Simulation summary

revPBE run on Co (Fd-3m), Ag_Co (16-fold site), 1 in 24 finished: density of states within about 0.4 eV of the Fermi level = 1.152 states/eV per atom, spin polarisation near the Fermi level = -68.43 %, net spin moment of the cell = 39.28 μB, largest spin moment on one atom = 1.771 μB
GGA-PBEsol run on Fe2PtNi9 (Cmmm), Al_Ni (site 4 of 4), 11.1% Al (remark: doubtful) finished: density of states within about 0.4 eV of the Fermi level = 1.053 states/eV per atom, net spin moment of the cell = 9.459 μB, largest spin moment on one atom = 2.685 μB